{"compound": "MoGaO3", "space_group": "C2/c", "system": "(001) surface, 7.8 Å film", "method": "PBEsol+DMFT", "remark": "not the ground state", "largest lasting moment of a d shell in the paramagnet [μB]": 2.762, "largest instantaneous moment of a d shell [μB]": 2.932}
{"compound": "FeCo8 (100)", "space_group": "I4/mmm", "system": "7.4 Å film", "method": "PBEsol+DMFT", "largest lasting moment of a d shell in the paramagnet [μB]": 1.655, "largest instantaneous moment of a d shell [μB]": 2.323, "mass enhancement of the quasiparticles": 2.825}
{"compound": "MnGaSn (001)", "space_group": "I4/mmm", "system": "18.3 Å film", "method": "PBEsol+DMFT", "largest lasting moment of a d shell in the paramagnet [μB]": 2.606, "largest instantaneous moment of a d shell [μB]": 3.022}
{"compound": "Ba2SrFeO6 (100)", "space_group": "I4/m", "system": "5.9 Å film", "method": "PBEsol+DMFT", "largest lasting moment of a d shell in the paramagnet [μB]": 2.065, "largest instantaneous moment of a d shell [μB]": 2.544}
{"compound": "Ba3CaRu2O9", "space_group": "P-3m1", "system": "Cu-on-Ru substitution, 25% Cu", "method": "PBEsol+DMFT", "largest lasting moment of a d shell in the paramagnet [μB]": 2.164, "largest instantaneous moment of a d shell [μB]": 2.531}
{"compound": "WMoSi3C5", "space_group": "R3m", "method": "PBEsol+DMFT", "largest lasting moment of a d shell in the paramagnet [μB]": 0.148, "largest instantaneous moment of a d shell [μB]": 1.741}
{"compound": "stannite Cu2HgGeS4", "space_group": "I-42m", "system": "V substituting for Hg, 1 in 5", "method": "PBEsol+DMFT", "largest lasting moment of a d shell in the paramagnet [μB]": 2.901, "largest instantaneous moment of a d shell [μB]": 3.065}
{"compound": "Sc3CoCu2", "space_group": "Cmmm", "system": "neutral Sc vacancy (8-fold site), 24-atom cell", "method": "PBEsol+DMFT", "largest lasting moment of a d shell in the paramagnet [μB]": 0.185, "largest instantaneous moment of a d shell [μB]": 1.420}
{"compound": "Ti8C5", "space_group": "R-3m", "method": "PBEsol+DMFT", "largest lasting moment of a d shell in the paramagnet [μB]": 0.095, "largest instantaneous moment of a d shell [μB]": 1.559}
{"compound": "Fe2Co3Ni2 (100)", "space_group": "C2/m", "system": "3.8 Å film", "method": "PBEsol+DMFT", "largest lasting moment of a d shell in the paramagnet [μB]": 2.802, "largest instantaneous moment of a d shell [μB]": 2.927}
{"compound": "FePt2Ni", "space_group": "P4/mmm", "system": "In-on-Fe substitution, 1 in 8", "method": "PBEsol+DMFT", "largest lasting moment of a d shell in the paramagnet [μB]": 2.855, "largest instantaneous moment of a d shell [μB]": 3.011}
{"compound": "NaRuPb2O6 (001)", "space_group": "P2_1/c", "system": "8.1 Å film", "method": "PBEsol+DMFT", "largest lasting moment of a d shell in the paramagnet [μB]": 0.790, "largest instantaneous moment of a d shell [μB]": 1.732}
{"compound": "Cs3CuF6", "space_group": "P-1", "method": "PBEsol+DMFT", "largest lasting moment of a d shell in the paramagnet [μB]": 1.811, "largest instantaneous moment of a d shell [μB]": 1.855}
{"compound": "TiAl5", "space_group": "C2/m", "method": "PBEsol+DMFT", "largest lasting moment of a d shell in the paramagnet [μB]": 0.328, "largest instantaneous moment of a d shell [μB]": 1.701, "mass enhancement of the quasiparticles": 1.169}
{"compound": "Nb2Co3Cu", "space_group": "R-3m", "system": "neutral antisite Co on the Nb sublattice, 24-atom cell", "method": "PBEsol+DMFT", "largest lasting moment of a d shell in the paramagnet [μB]": 0.825, "largest instantaneous moment of a d shell [μB]": 1.769}
{"compound": "Al2TaNbO8", "space_group": "C2", "system": "neutral missing O atom (site 2 of 4), 24-atom cell", "method": "PBEsol+DMFT", "largest lasting moment of a d shell in the paramagnet [μB]": 0.003, "largest instantaneous moment of a d shell [μB]": 1.381}
{"compound": "Mn2IrN", "space_group": "P-6m2", "system": "Fe substituting for Mn, 1 in 18", "method": "PBEsol+DMFT", "largest lasting moment of a d shell in the paramagnet [μB]": 0.716, "largest instantaneous moment of a d shell [μB]": 2.162}
{"compound": "MnNi2Ga3", "space_group": "P4/mmm", "method": "PBEsol+DMFT", "largest lasting moment of a d shell in the paramagnet [μB]": 2.876, "largest instantaneous moment of a d shell [μB]": 3.201}
{"compound": "InFeB2O6", "space_group": "R-3", "system": "Al-on-In substitution, 1 in 4", "method": "PBEsol+DMFT", "remark": "not the ground state", "largest lasting moment of a d shell in the paramagnet [μB]": 4.752, "largest instantaneous moment of a d shell [μB]": 4.775}
{"compound": "VF3", "space_group": "Pm-3m", "system": "neutral F interstitial, 32-atom cell", "method": "PBEsol+DMFT", "largest lasting moment of a d shell in the paramagnet [μB]": 1.824, "largest instantaneous moment of a d shell [μB]": 1.992}
{"compound": "Ta2Co3Au2", "space_group": "R-3m", "method": "PBEsol+DMFT", "largest lasting moment of a d shell in the paramagnet [μB]": 0.512, "largest instantaneous moment of a d shell [μB]": 1.513, "mass enhancement of the quasiparticles": 1.402}
{"compound": "Zr2Ti2CrN5", "space_group": "I4mm", "system": "neutral missing Ti atom (site 1 of 2), 50-atom cell", "method": "PBEsol+DMFT", "remark": "not the ground state", "largest lasting moment of a d shell in the paramagnet [μB]": 3.145, "largest instantaneous moment of a d shell [μB]": 3.387}
{"compound": "VRe2O8", "space_group": "P-3m1", "method": "PBEsol+DMFT", "largest lasting moment of a d shell in the paramagnet [μB]": 2.762, "largest instantaneous moment of a d shell [μB]": 2.913}
{"compound": "Sc2TiInO", "space_group": "P4/mmm", "system": "W-on-Ti substitution, 1 in 6", "method": "PBEsol+DMFT", "largest lasting moment of a d shell in the paramagnet [μB]": 0.700, "largest instantaneous moment of a d shell [μB]": 1.705}
{"compound": "Be6Mn8Si6O24SeS", "space_group": "P23", "method": "PBEsol+DMFT", "remark": "not the ground state", "largest lasting moment of a d shell in the paramagnet [μB]": 4.864, "largest instantaneous moment of a d shell [μB]": 4.878}
{"compound": "FeCo4 (110)", "space_group": "I4/m", "system": "4.4 Å film", "method": "PBEsol+DMFT", "largest lasting moment of a d shell in the paramagnet [μB]": 1.917, "largest instantaneous moment of a d shell [μB]": 2.398}
{"compound": "Fe2Hf3Si4 (010)", "space_group": "C2/m", "system": "3.9 Å film", "method": "PBEsol+DMFT", "largest lasting moment of a d shell in the paramagnet [μB]": 1.742, "largest instantaneous moment of a d shell [μB]": 2.239}
{"compound": "Y2MnGa3", "space_group": "P6_3/mmc", "method": "PBEsol+DMFT", "largest lasting moment of a d shell in the paramagnet [μB]": 3.176, "largest instantaneous moment of a d shell [μB]": 3.420}
{"compound": "Hf3CrAl2C2", "space_group": "P3m1", "system": "Si-on-C substitution (next to 3 Cr and 3 Hf), 1 in 8", "method": "PBEsol+DMFT", "largest lasting moment of a d shell in the paramagnet [μB]": 1.361, "largest instantaneous moment of a d shell [μB]": 2.473}
{"compound": "Ti5V3C2N2 (010)", "space_group": "Cm", "system": "3.4 Å film", "method": "PBEsol+DMFT", "largest lasting moment of a d shell in the paramagnet [μB]": 0.663, "largest instantaneous moment of a d shell [μB]": 1.993, "mass enhancement of the quasiparticles": 1.335}
{"compound": "IrCo4", "space_group": "I4/m", "method": "PBEsol+DMFT", "largest lasting moment of a d shell in the paramagnet [μB]": 0.668, "largest instantaneous moment of a d shell [μB]": 1.623, "mass enhancement of the quasiparticles": 2.048}
{"compound": "KFeO2", "space_group": "I-42d", "system": "Ag-on-K substitution, 1 in 8", "method": "PBEsol+DMFT", "largest lasting moment of a d shell in the paramagnet [μB]": 4.645, "largest instantaneous moment of a d shell [μB]": 4.678}